Calculations on MgTe (R-3m) with r²SCAN+rVV10 yield a layer ionisation energy of 6.28 eV, a layer electron affinity of 2.84 eV, a layer thickness between outermost nuclei of 3.67 Å, a layer strain when freed of 0.0 %, a layer spacing in the crystal of 7.89 Å and a shortest contact between layers of 4.22 Å.
Calculations on N on Al's site in GaAl3N4 (P-43m) with r²SCAN with HSE06 band edges yield an emission width at 300 K (hole capture at charge 0) of 0.65 eV.
Calculations on a Li substitutional on Zn in chalcopyrite-type ZnGeP$_{2}$ with hybrid DFT (HSE06) yield a transition level above valence band (0/-1) of 0.03 eV and a transition level below conduction band (0/-1) of 1.86 eV.
Calculations on the (11-21) surface of YRu3Si2 (P6/mmm) (ending in Ru over YRu2Si2 and, on the other side, ending in YRu2Si2 over Ru) with DFT (r2SCAN) yield a mean surface energy of 1.91 J/m² and a mean tensile surface stress averaged over directions of 2.4 N/m.
Calculations on a (1 0 0)-oriented surface of Zr$_{4}$PSe$_{5}$ (C2/m, monoclinic) (2 Se termination above Zr) with DFT (r2SCAN) yield an outer atoms move out from slab middle (Se) of 0.07 Å.
Calculations on V on Zn's site in CsTmZnTe3 (Cmcm) with r²SCAN+rVV10 with HSE06 band edges (remark: 4f levels left out) yield a transition level above valence band (+1/0) of 0.64 eV, a transition level below conduction band (+1/0) of 1.45 eV, a transition level above valence band (0/-1) of 1.55 eV and a transition level below conduction band (0/-1) of 0.54 eV.
With hybrid DFT (HSE06), we obtain for Ge migration by the interstitial mechanism in HfZrO4 (Pc) (ordered ferroelectric, charge 0) a migration barrier (along [0 0 1]) of 1.40 eV.
With hybrid DFT (HSE06), we obtain for a (0 0 1)-oriented surface of Mg$_{2}$Te$_{3}$O$_{8}$ (C2/c, monoclinic) (O termination above Te, from the bulk band edges) an ionization potential of 6.77 eV.
Calculations on the complex formed by a Si substitutional on Al and a C substitutional on Al in alpha-Al$_{2}$O$_{3}$ (R$\bar{3}$c, rhombohedral) with hybrid DFT (HSE06) (remark: C_Al–Si_Al(-2) has rearranged away from the named sites; the host may rearrange around C_Al–Si_Al(-2)) yield a net spin moment (charge -2) of 0 μB.
Calculations on a neutral O vacancy in In$_{2}$Si$_{2}$O$_{7}$ (C2/m, monoclinic) (under O-rich conditions, 8j site with fractional coordinates 0.23, 0.16, 0.22) with DFT (r2SCAN) yield a formation energy of 5.40 eV.
With DFT (r2SCAN), we obtain for a (1 1 2)-oriented surface of ordered Hf$_{0.75}$Zr$_{0.25}$O$_{2}$ (I$\bar{4}$2m, tetragonal) (2 O termination above 2 O and Hf$_{3}$Zr) a mean surface energy of 1.33 J/m², a filled surface states above valence top of 0.53 eV and a mean tensile surface stress averaged over directions of 5.1 N/m.
With r²SCAN+rVV10, we obtain for Zn$_{3}$(TeO$_{3}$)$_{2}$Cl$_{2}$ (C2/m, monoclinic) an energy above hull of 46 meV/atom, a cohesive energy of 3.64 eV/atom, a density of 4.65 g/cm³ and a formation energy with spin-orbit coupling of -1.341 eV/atom.